Computed values

Compound  Space group  System  Method  Remark  Highest zone-center phonon [cm-1]
Ge3Si  P3m1  -  DFT (r2SCAN)  without LO-TO splitting  474
Ga3SbN3As  P3m1  -  hybrid DFT (HSE06)  without LO-TO splitting  734
TaYN2  P63/mmc  -  DFT (PBEsol)  without LO-TO splitting  659
BeHgMnTe3  Imm2  -  GAM  not the ground state; without LO-TO splitting  405
Sc2Cu2SeSTe2  C2  lattice parameters set to Cu2Ga2SeSTe2 values  DFT (r2SCAN)  without LO-TO splitting  382
CoRhFeSi  F-43m  +2% uniaxial deformation along [001]  MACE-MPA-0 (machine-learned potential)  without LO-TO splitting  275
B2 MgLa  Pm-3m  -  DFT (PBEsol)  without LO-TO splitting  205
Ba4As2HBr  R-3m  -  SevenNet-0 (machine-learned potential)  doubtful: it relaxed to a cell whose proportions differ from the given one's by over 8%; without LO-TO splitting  631
In5As4Sb  I-4m2  -  DFT (PBEsol)  without LO-TO splitting  217
In5P3As2  I-4m2  -  DFT (PBEsol)  without LO-TO splitting  317
MnAl  P4/mmm  -  HSEsol  doubtful; without LO-TO splitting  289
ZnHgSSe  R3m  -  DFT (PBEsol)  without LO-TO splitting  292
YAg2KCl6  R-3  -  DFT (r2SCAN)  without LO-TO splitting  254
Ge5Si3  Pm  +3.6% biaxial strain in the (001) plane, other dimensions held  MACE-MPA-0 (machine-learned potential)  without LO-TO splitting  306
Sn2PbSiO8  C2/m  -  DFT (PBEsol)  without LO-TO splitting  754
CrMgO4  P21/c  lattice parameters set to MgMoO4 values  DFT (PBEsol)  without LO-TO splitting  978